We ran r2SCAN+U+rVV10 shifted to the HSE06 gap on Rb3CrCl6 in R-3c and found that its ordinary refractive index at 589 nm is 1.69 and its index of refraction along c at a wavelength of 589 nm is 1.68.